Calculated properties

monoclinic hafnia [P2$_1$/c], complex of a La atom occupying a Hf lattice site and a W atom occupying a Hf lattice site, charge -1, spin 1, about C1 symmetry, nucleus: W with 7 O at 1.97 to 2.21 Å, part of the defect and with the most spin
functional: PBEsol on HSE06 geometries
∫(ρ↑ − ρ↓) dV over the atom's Voronoi cell: 1.341 electrons